DFT results

Crystal; Space group; System; Method; Remark; Orbital MR (B ⊥ I, Bλ = 100 T nm, three-axis average) [%]; Orbital MR (B ⊥ I, Bλ = 1000 T nm, three-axis average) [%]; Orbital contribution to the longitudinal magnetoresistance at Bλ = 100 T nm, averaged over x, y and z [%]; Orbital contribution to the longitudinal magnetoresistance at Bλ = 1000 T nm, averaged over x, y and z [%]
rock-salt ZrN; Fm-3m; r2SCAN structure; r2SCAN + SOC + Boltzmann transport with a constant mean free path; not checked against measurements; 0.56; 9.0; 0.33; 3.4
Pd7Se2; P2_1/c; r2SCAN structure, axes b < a < c; r2SCAN + SOC + Boltzmann transport with a constant mean free path; not checked against measurements; 3.3; 78; 1.9; 37
TlBi2; P6/mmm; r2SCAN structure; LAK + Boltzmann transport with a constant mean free path; "not checked against measurements; without dispersion, so weakly bound layers or chains may lie too far apart; the lattice has imaginary phonons at 295 K in one or more functionals"; 1.8; 36; 0.56; 8.4
monoclinic Nb6C5; C2/m; r2SCAN structure, axes c < a < b; r2SCAN + SOC + Boltzmann transport with a constant mean free path; not checked against measurements; 2.1; 70; 0.88; 20
IrPdB; Fdd2; r2SCAN structure, axes c < a < b; r2SCAN + SOC + Boltzmann transport with a constant mean free path; not checked against measurements; 1.5; 47; 0.83; 19
delta-NbH2; -; r2SCAN structure; r2SCAN + SOC + Boltzmann transport with a constant mean free path; not checked against measurements; 0.40; 14; 0.10; 3.6
NiBi2; C2/m; r2SCAN structure, axes b < c < a; HSE06 + Boltzmann transport with a constant mean free path; not checked against measurements; 2.1; 60; 1.1; 26
LaPt5; P6/mmm; r2SCAN structure; r2SCAN + Boltzmann transport with a constant mean free path; not checked against measurements; 3.5; 66; 1.9; 24
MoAl5; P6_322; r2SCAN structure; HSE06 + Boltzmann transport with a constant mean free path; not checked against measurements; 0.65; 20; 0.17; 6.6
B2 ScPt; Pm-3m; r2SCAN structure; PBEsol + Boltzmann transport with a constant mean free path; "not checked against measurements; the lattice has imaginary phonons at 295 K in one or more functionals"; 0.77; 18; 0.41; 8.0
Lu2MgGe2; P4/mbm; r2SCAN structure; HSE06 + Boltzmann transport with a constant mean free path; not checked against measurements; 2.1; 62; 0.98; 18
Sr2Nb5O9; P4/mmm; r2SCAN structure; r2SCAN + SOC + Boltzmann transport with a constant mean free path; not checked against measurements; 0.74; 48; 0.066; 0.77
PdP3; Im-3; r2SCAN structure; HSE06 + Boltzmann transport with a constant mean free path; not checked against measurements; 3.6; 77; 2.2; 33
Mo5Ge3; I4/mcm; r2SCAN structure; PBEsol + Boltzmann transport with a constant mean free path; not checked against measurements; 2.8; 63; 1.6; 24
BaPd2P4; I4/mmm; r2SCAN structure; HSE06 + Boltzmann transport with a constant mean free path; not checked against measurements; 2.5; 76; 1.0; 26
Ca2Pd2Ge; Fdd2; r2SCAN structure, axes c < a < b; r2SCAN + Boltzmann transport with a constant mean free path; not checked against measurements; 3.5; 130; 1.6; 18